Computed values

DD-PBE0 on HSE06 geometries gives O on N's site next to O on N's site in wurtzite AlN (space group P63mc) (charge -1, spin 1/2, about C1 symmetry, nucleus: Al with 4 N at 1.85 to 1.90 Å, 5.32 Å from the atom with the most spin) (remark: this charge is never the stable one; the isotropic part lacks core polarization) a ²⁷Al isotropic hyperfine coupling constant of 28.5 MHz and a ²⁷Al dipolar hyperfine coupling b (A∥ = a_iso + 2b) of 1.38 MHz.
PBEsol on HSE06 geometries predicts that Hf on Al's site next to Zr on Al's site in alpha-Al2O3 (space group R-3c) (charge -1, spin 1/2, about C1 symmetry, nucleus: Al with 6 O at 1.74 to 2.06 Å, 3.33 Å from the atom with the most spin, mean of 2 alike) (remark: the isotropic part lacks core polarization) has a ²⁷Al isotropic hyperfine coupling constant of 21.1 MHz and a ²⁷Al dipolar hyperfine coupling b (A∥ = a_iso + 2b) of 1.10 MHz.